{"formula": "Tl3(OH)2Cl", "sg": "C2/m", "xc": "r2SCAN, harmonic", "lowest optical phonon at Γ (negative if imaginary) by r2SCAN [cm⁻¹]": -28, "highest phonon at Γ without the LO shift by r2SCAN [cm⁻¹]": 3666, "lowest phonon among the waves that double the cell (negative if imaginary) by r2SCAN [cm⁻¹]": -64, "most imaginary phonon (negative, or 0 if there is none) by r2SCAN [cm⁻¹]": -64, "top of the phonon spectrum by r2SCAN [cm⁻¹]": 3667}